When F-43m BP(110) on P42/mnm SnO2(110) is calculated with r2SCAN+rVV10, the interfacial work of separation is 1.72 J m⁻², the smallest cross-interface atomic separation is 1.39 angstrom and the potential step due to the interface dipole is -0.647 eV.
When NdOBr(001) (P4/nmm) on BaSnO3(100) (Pm-3m) is calculated with r2SCAN+rVV10, the interfacial work of separation is 0.458 J m⁻², the smallest cross-interface atomic separation is 2.91 angstrom and the potential step due to the interface dipole is -1.14 eV.
When the MoS2/BiBrTe vdW heterojunction is calculated with r2SCAN+rVV10 with HSE06 band edges, the conduction-band edge of the top layer above that of the bottom layer is 0.374 eV.
When chalcopyrite BeGeAs2 is calculated with r2SCAN, the compression modulus is 77 GPa.
When NbWNi6 (space group Pmm2) is calculated with r2SCAN+rVV10, the adhesion energy per unit area on Ru(0001) calculated with r2SCAN+rVV10 is 4.79 J m⁻² and the wetting ratio with the ruthenium (0001) surface calculated using r2SCAN with the rVV10 van der Waals correction is 0.743.
We ran r2SCAN+rVV10 on the LaOI/HfS3 vdW heterojunction and found that its interlayer binding energy is 12.8 meV/Å², its d_int is 3.62 angstrom and its interface dipole barrier is -0.0241 eV.
We ran r2SCAN on the (111) surface of BaTaO3 (space group Pm-3m) and found that its WF is 2.44 eV.
When Ag(100) (Fm-3m) on top of RbH(100) (Fm-3m), lattice match 2 is calculated with r2SCAN+rVV10 with HSE06 band edges (remark: this method failed a lab check: a barrier's change between two metals on one substrate), the electron barrier height is 0.749 eV and the hole barrier height is 3.15 eV.
We ran r2SCAN+rVV10 on Nb3Se4(10-10) (P63/m) on SiC2N4(100) (Pn-3m) and found that its smallest cross-interface atomic separation is 2.16 angstrom and its potential step due to the interface dipole is -2.70 eV.
We ran r2SCAN+rVV10 with HSE06 band edges on P-3m1 SrZn2P2(0001) on P6322 BaAl2O4(0001) and found that its valence-band edge of the film above that of the substrate is 3.16 eV and its conduction-band edge of the film above that of the substrate is -1.03 eV.
We ran r2SCAN+rVV10 with HSE06 band edges on Pm-3m Sr3SnO(100) on Fm-3m CsF(100), fit 2 (remark: this method failed a lab check: a barrier's change between two metals on one substrate) and found that its electron barrier height is 1.60 eV and its hole barrier height is 5.75 eV.
We ran HSE06 with r2SCAN's spin-orbit shift on the WTeSe/ZrS2 vdW heterojunction and found that its calculated bandgap of the bottom layer is 1.98 eV and its calculated bandgap of the top layer is 1.49 eV.
We ran r2SCAN+rVV10 with HSE06 band edges on a RbLaO2(10-14) (R-3m)/MgTe(11-20) (P63mc) heterostructure and found that its valence-band edge of the film above that of the substrate is -1.30 eV and its conduction-band edge of the film above that of the substrate is 0.329 eV.
When Pt(100) (Fm-3m) on ZrSiO4(110) (I41/amd) is calculated with r2SCAN+rVV10, the smallest cross-interface atomic separation is 2.08 angstrom and the potential step due to the interface dipole is 0.730 eV.
We ran r2SCAN+rVV10 on Y2SiO5(10-1) (C2/c) on SnO2(110) (P42/mnm) and found that its interfacial work of separation is 1.41 J m⁻², its smallest cross-interface atomic separation is 2.02 angstrom and its potential step due to the interface dipole is -0.914 eV.
When TaN(10-10) (P-6m2) on BaTiF6(11-20) (R-3m) is calculated with r2SCAN+rVV10, the smallest cross-interface atomic separation is 2.37 angstrom and the potential step due to the interface dipole is 0.623 eV.